{"compound": "Ca3Y", "space_group": "P-6m2", "method": "DFT (r2SCAN)", "electrons per atom (filled shells, Y 4d)": 2.2, "band centre from the Fermi level (filled shells, Y 4d) [eV]": -0.77}